Nb₄ScLu₃Si₄ in No. 107 | r2SCAN-L (remark: doubtful: it includes the strain energy of another functional's geometry) | mixing enthalpy with respect to P4/nmm ScNbSi and P4/nmm LuNbSi 2.876 meV/atom